DFT results

| compound | symmetry | functional | Fröhlich α (electrons) | electron polaron binding energy Ep [meV] | electron-polaron mass m_pol [m_e] | hole polaron coupling constant (Froehlich alpha) | hole polaron stabilization energy [meV] | polaron mass for holes [m_e] |
|---|---|---|---|---|---|---|---|---|
| KSb | P21/c | r²SCAN+rVV10 and r²SCAN | 0.893 | 13 | 0.53 | 1.73 | 25 | 2.1 |